DFT results

crystal	system	method	remark	energy of the equally strained crystal that it was cut from relative to the bulk monoclinic (P21/c) phase without strain [meV per cation]
a free-standing (111) film of 5 cation layers cut from non-polar orthorhombic (Pbcn) HfO2	indexed on a 4.9 × 5.7 × 5.2 Å cell, at -3% biaxial strain, bare	r2SCAN+rVV10	not checked against measurements	184.6